Calculated properties

We ran r2SCAN on LiBeP [P4/nmm] and found that its ρ is 1.99 g/cm^3, its energy above the convex hull of competing phases is -128 meV atom⁻¹ and its cohesive energy (E_coh) is 3.59 eV/atom. When LiBeP (P4/nmm) is measured, the density is 1.98 g/cm³ (anti-PbFCl type).
We ran r2SCAN on Cu2ZnGeSe2S2 [Pmn21] and found that its ρ is 5.03 g/cm^3, its energy above the convex hull of competing phases is 7 meV atom⁻¹ and its cohesive energy (E_coh) is 3.50 eV/atom.
When Pd3Te4 [C2/m] is calculated with r2SCAN, the ρ is 8.33 g/cm^3, the energy above the convex hull of competing phases is 12 meV atom⁻¹, the cohesive energy (E_coh) is 3.40 eV/atom and the Fermi-level density of states is 0.44 per eV per atom.
We ran r2SCAN on L12 triiron aluminide and found that its ρ is 6.68 g/cm^3, its energy above the convex hull of competing phases is 12 meV atom⁻¹, its cohesive energy (E_coh) is 4.57 eV/atom and its Fermi-level density of states is 0.38 per eV per atom. Experiment gives Fe3Al (DO3, Fm-3m) a density of 6.72 g/cm³ (listed for Cr-containing Fe3Al (about 5% Cr, minor Mo, Nb, Zr, B)).
We ran r2SCAN+rVV10 on In5Te [P-1] and found that its ρ is 7.05 g/cm^3, its cohesive energy (E_coh) is 2.73 eV/atom and its Fermi-level density of states is 0.35 per eV per atom.
We ran r2SCAN+rVV10 on SnAsSe3 [R3m] and found that its ρ is 5.86 g/cm^3, its energy above the convex hull of competing phases is 81 meV atom⁻¹, its cohesive energy (E_coh) is 3.16 eV/atom and its Fermi-level density of states is 0.50 per eV per atom.
When Tm2AlS [Cmcm] is calculated with HSE06, the ρ is 7.57 g/cm^3 and the energy above the convex hull of competing phases is 10 meV atom⁻¹.
We ran r2SCAN on Hf3SnO8 [P1] (no spin) and found that its ρ is 9.29 g/cm^3 and its cohesive energy (E_coh) is 7.04 eV/atom.
When WSn2 [Fddd] is calculated with r2SCAN, the ρ is 11.17 g/cm^3, the energy above the convex hull of competing phases is 268 meV atom⁻¹, the cohesive energy (E_coh) is 4.56 eV/atom and the Fermi-level density of states is 0.43 per eV per atom.
When boron monoselenide [R-3m] is calculated with r2SCAN+rVV10, the ρ is 4.58 g/cm^3, the energy above the convex hull of competing phases is 12 meV atom⁻¹ and the cohesive energy (E_coh) is 4.71 eV/atom.
We ran r2SCAN+rVV10 on Ag2CdGeTe3Se [Cm] and found that its ρ is 5.94 g/cm^3, its energy above the convex hull of competing phases is 26 meV atom⁻¹ and its cohesive energy (E_coh) is 2.93 eV/atom.
When KCoO2 [P4/nmm] is calculated with r2SCAN, the ρ is 3.81 g/cm^3, the energy above the convex hull of competing phases is 12 meV atom⁻¹ and the cohesive energy (E_coh) is 4.26 eV/atom. In experiments on it, the density is 3.65 g/cm³ (tetragonal, powder, directly measured, not X-ray density).
We ran r2SCAN+rVV10 on Cu2CdSnTe2Se2 [C2] and found that its ρ is 5.96 g/cm^3, its energy above the convex hull of competing phases is 24 meV atom⁻¹ and its cohesive energy (E_coh) is 3.26 eV/atom.
We ran r2SCAN on Ag2Ga2TeS3 [C2] and found that its ρ is 5.10 g/cm^3, its energy above the convex hull of competing phases is 25 meV atom⁻¹ and its cohesive energy (E_coh) is 3.35 eV/atom.
When FeIr8 [I4/mmm] is calculated with r2SCAN, the ρ is 20.98 g/cm^3, the energy above the convex hull of competing phases is 38 meV atom⁻¹, the cohesive energy (E_coh) is 6.88 eV/atom and the Fermi-level density of states is 0.87 per eV per atom.
We ran r2SCAN on GaAlN2 [Pna21] and found that its ρ is 4.76 g/cm^3, its energy above the convex hull of competing phases is 2 meV atom⁻¹ and its cohesive energy (E_coh) is 5.14 eV/atom.